Computed values

r2SCAN+SOC predicts that holes in the valence band of Sr2ScAlO5 (Ima2) has a Seebeck coefficient at 300 K (doping 1e+18 per cm³) of 570 μV/K, a Seebeck coefficient at 300 K (doping 1e+19 per cm³) of 372 μV/K, a Seebeck coefficient at 300 K (doping 1e+20 per cm³) of 179 μV/K and a Seebeck coefficient at 300 K (doping 1e+21 per cm³) of 61 μV/K. HSE06+SOC gives electron carriers in Rb2HgSnTe4 (I-42m) a Seebeck coefficient at 900 K (doping 1e+18 per cm³) of -485 μV/K, a Seebeck coefficient at 900 K (doping 1e+19 per cm³) of -298 μV/K and a Seebeck coefficient at 900 K (doping 1e+20 per cm³) of -142 μV/K.